Calculations on orthorhombic MgGeN2 (Pna21) (+3% biaxial strain in the (001) plane, other dimensions held) with DFT-PBEsol yield a m_h* (harmonic average over directions) of 0.523 m₀, a ΔE vs. the undeformed cell of 23.51 meV/atom and a ⟨σ_∥⟩ (tension positive) of 10.15 GPa.